Q: What does r²SCAN give for the B interstitial in nickel monoaluminide [Pm$\bar{3}$m, cubic] (under 1 bar each of B2H6 and H2, if no compound forms) (remark: not checked against measurements)?
A: The base-10 logarithm of the solid solubility of boron at 100 °C in atoms per matrix atom is -33.6, the base-10 logarithm of the solid solubility of boron at 400 °C in atoms per matrix atom is -16.3 and the base-10 logarithm of the solid solubility of boron at 800 °C in atoms per matrix atom is -8.2.

Task: estimate the PBEsol on rescaled r²SCAN geometries result for the B interstitial in molybdenum [Im$\bar{3}$m, cubic] (under 1 bar each of B2H6 and H2, if no compound forms) (remark: the same calculation in r2SCAN missed its lab check on heats of solution).
Answer: base-10 logarithm of the solid solubility of boron at 100 °C in atoms per matrix atom -15.4 and base-10 logarithm of the solid solubility of boron at 400 °C in atoms per matrix atom -6.1

Q: What does r²SCAN give for interstitial B in CoAl [Pm-3m] (under 1 bar each of B2H6 and H2, if no compound forms) (remark: not checked against measurements; run without spin, though r2SCAN would give the crystal moments)?
A: The base-10 logarithm of the solid solubility of boron at 100 °C in atoms per matrix atom is -40.8, the base-10 logarithm of the solid solubility of boron at 400 °C in atoms per matrix atom is -20.3 and the base-10 logarithm of the solid solubility of boron at 800 °C in atoms per matrix atom is -10.7.

Task: estimate the r²SCAN+rVV10 on rescaled r²SCAN geometries result for interstitial B in Al3Sc [Pm-3m] (under 1 bar each of B2H6 and H2, if no compound forms) (remark: not checked against measurements).
Answer: base-10 logarithm of the solid solubility of boron at 100 °C in atoms per matrix atom -14.3 and base-10 logarithm of the solid solubility of boron at 400 °C in atoms per matrix atom -5.7